Simulation summary

Crystal, Case, Theory, Remark, Result
V_Ga + 3 H near the Al₂SiO₅/GaN(0001) interface, "depth 3.5 Å in the GaN, Ga-polar (0001) face against Al₂SiO₅, interface 1", HISS, one site in one model; a metastable level in HSE06; the same calculation in HSE06 missed its lab check, "ε(+1/0) − E_VBM, GaN 0.95 eV"
Ga_Si defect near the interface of SiO₂ with the polar faces of GaN, "interface 1, GaN (0001) (Ga face)/amorphous SiO₂, d = 2.0 Å into the SiO₂, site bonded to 4 O atoms", r2SCAN, one site in one model; the same calculation in HSE06 missed its lab check, "ε(0/-1) − E_VBM, GaN 0.44 eV"
N dangling bond (backed by three Ga) near the interface of Si₃N₄ on GaN(11̄00), 1.1 Å from interface 2 on the GaN side, HSE06, one site in one model; this method failed its lab check on Si and SiC, "ε(0/-1) − E_VBM, GaN 1.56 eV"
V_N–2H complex near the Al₂O₃/GaN(0001) interface, "depth 0.9 Å in the GaN, N-polar (0001̄) face against Al₂O₃, interface 2", HISS, one site in one model; a metastable level in HSE06; the passivant doesn't stay bonded at the defect; includes a wider rearrangement of the stack; the defect moves or rebonds away from this site; an unsure charge correction; the same calculation in HSE06 missed its lab check, "ε(+5/+4) − E_VBM, GaN 2.81 eV"